Calculated properties

formula & space group & case & method & remark & result & measured \\
\hline
boric oxide-II & - & point defect Li(i), in the growth limit that most favours this defect & r2SCAN with HSE06 band edges & further charges may be stable & formation energy for EF in the middle of the band gap 2.06 eV & - \\
BiScTe3 & R3m & Sc vacancy, in the growth that favours it most & r2SCAN+rVV10 with HSE06 band edges & further charges may be stable & formation energy for EF in the middle of the band gap 0.04 eV & - \\
KOH·4H2O & P2_1/c & (100) facet, H-terminated, with OH2 beneath & r2SCAN+rVV10 & - & Δz of surface H (positive away from the slab center) 0.24 angstrom & - \\
CoSb2 & Pnnm & (010) surface, ending in Sb over Co & r2SCAN & - & Δz of surface Sb (positive away from the slab center) 0.04 angstrom & - \\
baddeleyite-type hafnium dioxide & - & Sn(Hf)-Li(i) & HSE06 & - & E_bind for Sn(Hf)⁰ + Li(i)⁺ ⇌ (Sn(Hf)–Li(i))⁺ (energy released on pairing) 0.21 eV; E_bind for Sn(Hf)²⁻ + Li(i)⁺ ⇌ (Sn(Hf)–Li(i))⁻ (energy released on pairing) 0.73 eV & - \\
CdBeS2 & Pna21 & Li on Cd's site & r2SCAN with HSE06 band edges & further charges may be stable & N_unpaired (q = 0) 1; N_unpaired (q = -1) 0.00 & - \\
Cu2C3N3H5I2 & P-1 & (102) facet, H-terminated, with CN beneath, from the bulk band edges & HSE06 & - & E_vac − E_CBM 2.29 eV & - \\
AgTaO(SeO3)2 & Cmcm & (110) facet, O-terminated, with half a plane of Ag, Se and 3 O beneath, from the bulk band edges & HSE06 & - & ionisation energy 6.96 eV & - \\
alpha-quartz SiO2 & P3221 & As on Si's site next to As on Si's site & r2SCAN & the host may rearrange around As_Si–As_Si(0); the host may rearrange around As_Si–As_Si(-2) & (0/2-) thermodynamic transition level above the valence band edge 4.22 eV & - \\
AsSe2 & C2/m & (001) facet, Se-terminated, with Se and As beneath & r2SCAN+rVV10 & - & cleavage energy 21.7 meV/Å²; tensile surface stress τ averaged over in-plane directions 0.0 N/m & - \\
lutetium orthoniobate & P2/c & point defect Nb(Lu) & r2SCAN with HSE06 band edges & - & N_unpaired (q = +2) 0.00; N_unpaired (q = +1) 1; N_unpaired (q = 0) 2; N_unpaired (q = -1) 3 & - \\
La2CuGe6 & Amm2 & (100) facet, CuGe4-terminated, with La2Ge2 beneath and, on the other side, La2Ge2-terminated, with CuGe4 beneath & r2SCAN & - & average surface energy of the two slab faces 1.05 J m⁻²; mean surface stress (fxx + fyy)/2 (tension positive) 0.4 N/m & - \\
HT-clinoenstatite magnesium metasilicate & - & (010) facet, terminated by half a plane of O, with Mg beneath, from the bulk band edges & HSE06 & - & ionisation energy 8.78 eV & - \\
AgInSeS & I2_12_12_1 & (011) facet, Ag-terminated, with Se beneath, from the bulk band edges & r2SCAN+rVV10 & - & E_vac − E_CBM 5.03 eV & - \\
Ba2MgAs2 & Cmc2_1 & point defect Al(Mg), in the growth limit that most favours this defect & r2SCAN+rVV10 with HSE06 band edges & - & formation energy for EF in the middle of the band gap 0.28 eV & - \\
Li5NbO5 & C2/m & (010) facet, Li5NbO5-terminated, with Li5NbO5 beneath & r2SCAN & - & Δz of surface Nb (positive away from the slab center) -0.15 angstrom & - \\
K6Na3GaSb4 & P6_3/mmc & point defect Vac(Na) & r2SCAN+rVV10 with HSE06 band edges & further charges may be stable & full width at half maximum of the emission band at 300 K for electron capture at charge 0 0.36 eV & - \\
Sr6SeS5 & C2/m & Cl on S's site, site 4g at 0 0.33 0, in the growth that favours it most & r2SCAN+rVV10 with HSE06 band edges & - & formation energy at the VBM for charge state +1 -3.13 eV; formation energy at the VBM for charge state 0 0.17 eV & - \\
Ag2CdO4 & I4_1/a & point defect O(i) & r2SCAN with HSE06 band edges & - & (+/0) thermodynamic transition level above the valence band edge 0.89 eV; (+/0) thermodynamic transition level below the conduction band edge 1.26 eV & - \\
NiNb3Se6 & P6322 & (10-10) surface, ending in half a plane of Nb2Se4 over NiNb2Se4 & r2SCAN & - & vacuum work function 5.31 eV & - \\
SrCaIrGa & R3m & - & r2SCAN+rVV10 & - & computed E_gap 0.00 eV & - \\
CsSmSiS4 & P2_12_12_1 & (001) facet, Cs-terminated, with S beneath, from the bulk band edges & r2SCAN+rVV10 & 4f levels left out & E_vac − E_CBM 0.89 eV & - \\
CaPt3Ga2 & P6/mmm & (20-21) facet, terminated by half a plane of Ca, with Ga beneath & r2SCAN & - & tensile surface stress τ averaged over in-plane directions 1.7 N/m & - \\
6H-zinc(II) sulfide & - & (10-10) facet, terminated by half a plane of ZnS, with ZnS beneath, from the bulk band edges & HSE06 & - & E_vac − E_CBM 3.44 eV & ZnS (phase not stated): electron affinity = 3.9 eV (300 K) \\